First-principles data

Within PBEsol on HSE06 geometries, a Mn atom occupying a Ga lattice site (MnGa) in GaAs (gallium arsenide) (net charge 0, S = 2 spin state, roughly trigonal (C_3v)) is found to have a sum of As atomic spin populations of -0.32 electrons, a sum of Ga atomic spin populations of 0.14 electrons and a sum of Mn atomic spin populations of 4.18 electrons.